Computed values

r²SCAN molecular dynamics run on Si(100)-(2×1), with one H on each dimer atom, then modified (H replaced by I: 6.8 per nm²), recoil ejection of I from the surface, kick along the outward normal to the I atom, which has 1 I-Si bond to the surface and is outermost, 1.18 nm² cell at 0 K, one trajectory after a recoil of 3.732 eV finished: magnetic moment within the I's atomic spheres (at 23.62 fs) = 0.00 μB, magnetic moment within the I's atomic spheres (at 47.47 fs) = 0.00 μB, magnetic moment within the I's atomic spheres (at 79.26 fs) = 0.00 μB, magnetic moment within the I's atomic spheres (at 122.98 fs) = 0.37 μB, magnetic moment within the I's atomic spheres (at 174.65 fs) = 0.41 μB